DFT results

TaVMoO8 [Cm], at 2.5 GPa by DFT-r2SCAN => calculated VBM–CBM gap 1.33 eV
Cu1 La1 S2 [P21/c], -1% uniaxial strain parallel to [010] by MS2 => calculated VBM–CBM gap 1.47 eV
CaTiO3 [Pnma], on the lattice of CaMnO3 by PBE+U => calculated VBM–CBM gap 2.87 eV [experiment: unstrained CaTiO3 (Pnma): band gap 3.5 eV (powder)]
Cd1 Hg1 Te2 [P3m1], P3m1-type order, 25% pairs of dissimilar atoms by SCAN => calculated VBM–CBM gap 0.00 eV